At the r2SCAN+rVV10 level, RbPdPS4 (space group I4/mcm) shows a mean Bader basin volume V_Bader of Rb of 27.3 Å^3, a mean Bader basin volume V_Bader of Pd of 23.8 Å^3, a mean Bader basin volume V_Bader of P of 10.6 Å^3 and a mean Bader basin volume V_Bader of S of 31.1 Å^3.

According to r2SCAN, Ir2La5O12 (space group No. 12) has a mean Bader basin volume V_Bader of La of 19.0 Å^3, a mean Bader basin volume V_Bader of Ir of 12.2 Å^3 and a mean Bader basin volume V_Bader of O of 14.5 Å^3.